Simulation summary

Within r²SCAN, an O atom (bonded to 2 Ga and 1 Zn; to 1 In, 2 Ga and 1 Zn without the defect; 2.09 Å from the defect) at interstitial H (charge +1; as a hydroxyl; nearest metals Zn at 2.4 Å, Zn at 2.5 Å, Ga at 2.6 Å, In at 2.8 Å and Zn at 2.8 Å) in InGaZnO4 (amorphous, quench rate = 270 K/ps) (remark: such values missed their lab check; a learned potential made the glass; includes a lasting rearrangement of the glass) is found to have a quadrupole coupling C_Q of ¹⁷O of 3.82 MHz and a field-gradient asymmetry η of 0.71.